When a C atom (in C2H7NOSb; bonded to 3 H and N; C-N 1.47 Å) of the adsorbed product of the step O-Sb(NMe2)2* + H2O → O-Sb(NMe2)(OH)* + HNMe2 (earlier: Sb(NMe2)3 binds at O-H and loses NMe2 as HNMe2) on SiO2(101) (α-cristobalite, single SiOH: 4.9 nm⁻²) (coverage 0.61 per nm²) is calculated with r2SCAN ΔSCF on r2SCAN+rVV10 geometries (remark: not checked against measurements; the product may have lower forms), the initial-state part of the C 1s shift (relative to C bonded to 3 H and N in gaseous Sb(NMe2)3) is 1.37 eV.
We ran HISS on interstitial O near the interface of amorphous Al2O3 on amorphous SiO2 (2.0 Å into the amorphous Al2O3 from interface 1, bonded to 1 Al + 1 O at charge +1, bonded to 3 Al at charge -2) (remark: one site in one model; includes a wider rearrangement of the stack; not converged with the cell's size; the same calculation in HSE06 missed its lab check) and found that its (+1/0) charge transition level above the a-Al2O3 VBM is 1.27 eV.